First-principles data

formula & symmetry & case & theory & result \\
\hline
B2 W0.5Mo0.5 & - & (001) biaxial strain, ε∥ = +2%, ε⊥ = 0 & optB88-vdW & minimum optical phonon frequency ω_min at the Γ point (imaginary modes negative) 152.5 cm^-1 \\
SnGe3C & Imm2 & - & MACE-MPA-0 (machine-learned potential) & G_Hill 26.57 GPa; Young's modulus (Voigt–Reuss–Hill average) 70.44 GPa; ν (Hill average) 0.326; polycrystalline P-wave velocity 4.125 km/s; transverse sound velocity vt of the polycrystalline aggregate 2.098 km/s; θD from elastic constants 261.5 K \\
CsLuCl2Br2 & R3m & at 0.5 GPa & SevenNet-l3i5 (machine-learned potential) & mean atomic volume 33.9 Å3/atom \\
L12 Pt3Sn & Pm-3m & +1.8% shear strain between [110] and [001] & mBEEF & near-Fermi-level density of states (DOS, window half-width ≈ 0.2 eV) 0.297 states/eV per atom; average Fermi velocity 3.262 10⁵ m/s; energy difference ΔE with respect to the unstrained lattice 1.129 meV per atom; shear component of the stress tensor 1.352 GPa \\